DFT results

When the reaction Si-N + H2 → Si-H + H-N of one molecule with one Si-N bond in amorphous hydrogenated silicon carbonitride (a-SiCN:H) containing 21 at.% hydrogen (Si46N32C26H28 model) (one site selected as typical, initial bond length 1.81 Å, attacked Si linked to 3 N and 1 C, leaving-group N to 3 Si at 113° and 121° to the bond being broken) is calculated with transition-state theory on r²SCAN+rVV10 (remark: not checked against measurements; the glass is a bond-switching model; other bonds change too; no tunnelling or back reaction), the log10 of the frequency factor in s⁻¹ at 25 °C, zero-point term included is 12.7, the log10 of the frequency factor in s⁻¹ at 400 °C, zero-point term included is 12.4 and the log10 of the frequency factor in s⁻¹ at 900 °C, zero-point term included is 12.2.
We ran transition-state theory on r²SCAN+rVV10 on the reaction Si-O + NH3 → Si-NH2 + H-O of one molecule with one Si-O bond in amorphous ZrSiO4 (at one 1.64 Å bond picked as typical, with the attacked Si bonded to 4 O, and the leaving O to 2 Si at an angle of 120° to the bond) (remark: not checked against measurements; a learned potential made the glass; other bonds change too; the highest of 2 saddles; includes the molecule's move from another atom, where it may react more easily; no tunnelling or back reaction) and found that its log10 of the frequency factor in s⁻¹ at 25 °C, zero-point term included is 14.3, its log10 of the frequency factor in s⁻¹ at 400 °C, zero-point term included is 13.4 and its log10 of the frequency factor in s⁻¹ at 900 °C, zero-point term included is 13.2.